Computed values

Task: estimate the r2SCAN result for tetragonal Ca₂IrCu (P4/mmm).
Answer: real permittivity ε′ at 633 nm -13 and imaginary part of the dielectric function at 633 nm 12

Task: estimate the r²SCAN+U result for rhombohedral ZnMnIn₂O₆ (R3).
Answer: energy separation between the spin-up and spin-down valence band maxima 0.05 eV and CBM offset between the two spin channels 0.79 eV

Task: estimate the r2SCAN result for L21 Ru₂VGe.
Answer: bare Drude plasma energy 2.50 eV, position of the lowest plasmon resonance 20.49 eV, solar absorptivity of the opaque material 47 %, visible light transmittance of a 10 nm film 11 % and absorptive part ε2 of the interband dielectric function averaged from 800 to 2500 nm 11

Q: What does r²SCAN+rVV10 give for trigonal GaSF (P3m1)?
A: The modulus of rigidity (G) is 21.2 GPa, the Young's modulus E is 54.0 GPa, the Poisson's ratio ν is 0.27, the mass density is 3.51 g cm⁻³, the incompressibility K is 34.1 GPa and the elastic anisotropy index Aᵁ is 1.7.

Task: estimate the r2SCAN result for BaGaSi (P63/mmc).
Answer: mean Ba Bader volume 28.8 Å³, mean Ga Bader volume 23.8 Å³ and mean Si Bader volume 27.5 Å³

Task: estimate the r2SCAN result for monoclinic AgPdSe₃ (C2/m).
Answer: reflectance at 450 nm 38 %, reflectance at 550 nm 46 %, reflectance at 633 nm 51 % and reflectance at 650 nm 53 %

Task: estimate the r²SCAN shifted to the HSE06 gap result for monoclinic Ca₆AsN₂Br₃ (C2/m).
Answer: refractive index at 589 nm normal to the ab plane 2.31, refractive index along the b axis at 589 nm 2.34 and refractive index na at 589 nm 2.35

Q: What does r2SCAN give for the 193Ir Mössbauer spectrum of tetragonal Rh₂Ir₃ (I4/mmm)?
A: The mean IS (vs. metallic Ir) is 0.34 mm/s.

Task: estimate the r2SCAN result for tetragonal RaZrN₂ (P4/nmm).
Answer: n-type DOS effective mass 1.0 mₑ, effective conduction band density of states (300 K) 2.7e+19 cm⁻³, energy separation between the two lowest conduction bands 0.40 eV, hole effective mass mh* 0.82 mₑ, effective hole mass for density of states calculations 1.9 mₑ and valence-band effective DOS at room temperature 6.6e+19 cm⁻³

Task: estimate the r2SCAN result for orthorhombic CsTlSO₄ (Cmcm).
Answer: S 3p electron count per atom (filled states) 1.2, mean energy of the filled sulfur 3p states measured from the valence band edge -6.13 eV, O 2p electron count per atom (filled states) 4.9 and mean energy of the filled oxygen 2p states measured from the valence band edge -2.86 eV

Q: What does r2SCAN give for Ti5Ir6Zn (Immm)?
A: The mean net atomic charge of Ti from Bader analysis is 1.57 e, the mean net atomic charge of Ir from Bader analysis is -1.38 e and the mean net atomic charge of Zn from Bader analysis is 0.44 e.

Task: estimate the r2SCAN result for ZnSc5Se4 (I4/m).
Answer: modulus of rigidity (G) 50.7 GPa, Young's modulus E 126 GPa, Poisson's ratio ν 0.24, mass density 4.93 g cm⁻³, incompressibility K 80.7 GPa and elastic anisotropy index Aᵁ 0.66